{"compound": "TiTaFeCo", "space_group": "F-43m", "method": "LDA", "net spin moment [μ_B/atom]": 0.34}
{"compound": "Al3B2As5", "space_group": "Imm2", "system": "(100) surface, 5.6 Å film", "method": "HSE06", "γ_surf [J m-2]": 0.86}
{"compound": "Ge2 Nb2 Ti1", "space_group": "P4/mbm, #127", "method": "PBEsol", "remark": "doubtful: two programs disagree under PBEsol", "absorption index k at 589 nm": 2.931}
{"compound": "rock salt tantalum monocarbide", "space_group": "Fm-3m, #225", "system": "neutral oxygen interstitial defect, periodic cell with 32 atoms", "method": "r2SCAN", "maximum change in position of a host atom [Å]": 0.369}
{"compound": "S1 Se2 Te3 Zn6", "space_group": "P3m1, #156", "system": "neutral zinc vacancy (site 1 of 6), pure-element reservoirs, 36-atom supercell", "method": "MACE-MPA-0 (machine-learned potential)", "energy of formation [eV]": 1.83}
{"compound": "Ba1 Cr1 Cu1 Te3", "space_group": "P2₁/m, #11", "system": "neutral interstitial tellurium, periodic cell with 24 atoms", "method": "PBEsol", "M_tot per cell [μ_B]": 12, "highest spin moment of any atom [μ_B]": 3.073}
{"compound": "(10-11)-oriented Ta₆Fe₇ mu phase surface", "system": "4.1 Å thin film", "method": "r2SCAN", "average DOS within approximately ±0.2 eV of the Fermi level [states/eV per atom]": 1.046, "spin polarization near EF [%]": -13.74, "highest spin moment of any atom [μ_B]": 3.010}
{"compound": "Ca1 Ge4 Mg2 Sr1 Zn2", "space_group": "C222, #21", "method": "PET-OMAD-S (machine-learned potential)", "bulk modulus K [GPa]": 54}
{"compound": "Au1 Pt6 W1", "space_group": "P4/mmm, #123", "method": "r2SCAN", "average DOS within approximately ±0.4 eV of the Fermi level [states/eV per atom]": 0.683}
{"compound": "LaFeIrSi2", "space_group": "I-4m2", "system": "(100) surface, 12.2 Å film", "method": "HSE06", "average DOS within approximately ±0.2 eV of the Fermi level [states/eV per atom]": 0.342, "spin polarization near EF [%]": 28.64, "highest spin moment of any atom [μ_B]": 2.892}
{"compound": "(010)-oriented Ga1 In1 Te3 surface", "space_group": "P2₁/c, #14", "system": "8.1 Å thin film", "method": "WC", "ionization energy [eV]": 5.38}
{"compound": "(110)-oriented Cl1 F3 Pd1 Rb2 surface", "space_group": "Amm2, #38", "system": "7.1 Å thin film", "method": "HISS", "calculated direct band gap [eV]": 5.121}
{"compound": "Al1 Cu3 S4", "space_group": "I-42m, #121", "system": "neutral copper vacancy (site 2 of 2), pure-element reservoirs, 40-atom supercell", "method": "HSE06", "remark": "doubtful: it includes the strain energy of another functional's geometry", "energy of formation [eV]": 2.35}
{"compound": "Ge1 In1 N2 Ti4", "space_group": "P-6m2, #187", "system": "sulfur atom occupying a nitrogen lattice site, substitution level 1/8", "method": "MS1", "average DOS within approximately ±0.4 eV of the Fermi level [states/eV per atom]": 0.573}
{"compound": "FeV2O4", "space_group": "Fd-3m", "system": "Cd substituting for V, 1 in 8", "method": "r2SCAN", "energy of substitution [eV]": 3.15}
{"compound": "Sc3TiIr4", "space_group": "P4/mmm", "method": "r2SCAN", "average DOS within approximately ±0.2 eV of the Fermi level [states/eV per atom]": 0.424}
{"compound": "Bi2 Mg1 Sr2", "space_group": "Cmc2₁, #36", "method": "QSGW", "calculated E_gap [eV]": 1.29}
{"compound": "Al3 As1 B4 N6", "space_group": "R3m, #160", "system": "phosphorus atom occupying a nitrogen lattice site (site 1 of 6), 4.17% P substitution", "method": "HISS", "average DOS within approximately ±0.4 eV of the Fermi level [states/eV per atom]": 0.026}
{"compound": "Al1 N4 Sc1 Y2", "space_group": "C2/m, #12", "system": "strontium atom occupying an yttrium lattice site, substitution level 1/8", "method": "r2SCAN+rVV10+SOC", "remark": "doubtful: it includes the strain energy of another functional's geometry", "energy of substitution [eV]": 3.88}
{"compound": "Bi2O2BrI", "system": "neutral I-on-Br antisite in a sheet, 24-atom cell", "method": "SOGGA", "remark": "doubtful", "electron affinity (EA) [eV]": 4.88}
{"compound": "Cd6ZnS4Se3", "space_group": "R3m", "system": "neutral Se vacancy (site 3 of 3), 42-atom cell, from the pure elements", "method": "r2SCAN", "energy of formation [eV]": 2.86}
{"compound": "(101)-oriented Co1 Sn1 Ti4 surface", "space_group": "P4/mcc, #124", "system": "4.0 Å thin film", "method": "r2SCAN", "γ_surf [J m-2]": 1.61}
{"compound": "(100)-oriented Ir2 La2 P3 Pt2 surface", "space_group": "I-4m2, #119", "system": "8.2 Å thin film", "method": "HSE06", "workfunction [eV]": 4.07}
{"compound": "Cl1 Cu1 I1 O2 Sr2", "space_group": "I4mm, #107", "method": "HSE06", "calculated E_gap [eV]": 0.00}